Simulation summary

compound	space group	functional	highest phonon frequency at q = 0 for the cell used in the calculation [cm⁻¹]	ΔH_mix relative to In4As3P (P-43m) and In4Sb3P (P-43m) [meV atom⁻¹]
ordered InSb0.25As0.5P0.25	P-42m	DFT (PBEsol)	283.2	12.99